Calculated properties

Task: estimate the PET-MAD-S 1.6 (machine-learned potential) result for Fr2KCl3 (No. 164).
Answer: ΔE_f -2.14 eV/atom

Q: What does r²SCAN+SOC give for a Hf_{Zr} center (next to 12 Zn and 4 Zr) in ScZr3Zn8 (No. 156) (1 in every 9 substituted)?
A: The density of states N(E) averaged over approximately E_F ± 0.4 eV is 0.862 states/eV per atom.

Q: What does r²SCAN+SOC give for a Sc_{Ta} center in A15 Ta3Au (8.33% Sc doping)?
A: The density of states N(E) averaged over approximately E_F ± 0.4 eV is 0.900 states/eV per atom.

Q: What does vdW-DF-cx give for Ti4RuIr7Al4 (No. 141) (widely separated impurity pair)?
A: The density of states N(E) averaged over approximately E_F ± 0.4 eV is 0.303 states/eV per atom.

Q: What does HSEsol give for Ta8Ni (I4/mmm)?
A: The density of states N(E) averaged over approximately E_F ± 0.2 eV is 0.632 states/eV per atom.

Task: estimate the HSE06 result for the (100) surface of VNi (P4/nmm) (8.8 Å film).
Answer: density of states N(E) averaged over approximately E_F ± 0.2 eV 0.681 states/eV per atom

Q: What does HSE06 give for In3Ga2P5 (I-4m2)?
A: The calculated maximum gap around the Fermi energy is 1.767 eV and the calculated gap between the highest occupied and lowest unoccupied levels is 1.767 eV.

Task: estimate the mBEEF result for a neutral Cl vacancy (site 1 of 2) in K2TlSbCl6 (R3) (30-atom cell, from the pure elements) (remark: doubtful: it includes the strain energy of another functional's geometry).
Answer: ΔE_f 2.86 eV

Q: What does r²SCAN give for VNiSi (No. 156)?
A: The density of states N(E) averaged over approximately E_F ± 0.4 eV is 0.571 states/eV per atom, the electron spin polarization in an energy window around E_F is 3.68 % and the largest atomic spin magnetic moment is 1.026 μ_B.

Task: estimate the HSE06 result for SrZn2Sn2 (No. 11).
Answer: calculated band gap E_g 0.00 eV

Q: What does MACE-MPA-0 (machine-learned potential) give for Hf3ZrAu4In2 (Amm2)?
A: The modulus of rigidity (Hill average) is 40.35 GPa, the Hill-averaged Young's modulus is 109.6 GPa, the highest Gamma-point phonon wavenumber of the calculated cell is 181.5 cm-1, the Hf2Au2In–Zr2Au2In mixing energy (P42/mnm endmembers as reference) is 0.863 meV/atom, the VRH Poisson's ratio is 0.358 and the v_L (polycrystal) is 3.702 km/s.

Task: estimate the PBEsol result for a Pb_{Ga} center (site 2 of 3) in MnGa (No. 166) (1 in every 13 substituted).
Answer: density of states N(E) averaged over approximately E_F ± 0.4 eV 0.910 states/eV per atom, electron spin polarization in an energy window around E_F 21.73 % and largest atomic spin magnetic moment 2.145 μ_B

Q: What does r²SCAN give for a neutral V_{Ba} center (site 2 of 2) in Ba3Sn2BiO9 (No. 164) (30-atom supercell, elemental reference states)?
A: The ΔE_f is 8.03 eV.

Q: What does GW (G₀W₀@r²SCAN) give for sodium chromate(VI) (Na2CrO4) (No. 121)?
A: The calculated maximum gap around the Fermi energy is 6.611 eV and the calculated gap between the highest occupied and lowest unoccupied levels is 6.611 eV.

Task: estimate the r²SCAN result for a neutral N_{i} center in Ir5RhAl6 (No. 65) (36-atom host supercell).
Answer: density of states N(E) averaged over approximately E_F ± 0.4 eV 0.245 states/eV per atom

Q: What does r²SCAN give for YHfGe (No. 129)?
A: The lattice constant a is 4.174 angstrom and the lattice constant c is 7.859 angstrom.